Simulation summary

At the r2SCAN+rVV10 level, the band of the bend of OH bonded to Si (mixed with the Si-O stretch of OH bonded to Si; motion of the slab's own bonds; the lower in wavenumber of 2 such; one mode per cell) on OH-terminated α-cristobalite SiO$_{2}$(101) with 4.9 single Si-OH groups per nm² (computational cell 1.6 nm² in area) (remark: such values missed their lab check in r2SCAN+rVV10) shows a harmonic vibrational frequency of 939 1/cm.